Computed values

FeRh4ZnSn2 (space group P4/mmm) was studied in DFT-PBEsol (remark: not the ground state), where its atomic volume equals 15 Å^3/atom.
Within HISS, Cd4HgSTe4 (space group R3m) is found to have an atomic volume of 33 Å^3/atom.
Within DFT (LDA), ScMnNS (space group P4/mmm) is found to have an atomic volume of 12 Å^3/atom.
Within DFT-PBEsol, ordered Sn0.375Ge0.625S (space group Cm) (Cm order with 12% unlike pairs) is found to have an atomic volume of 21 Å^3/atom.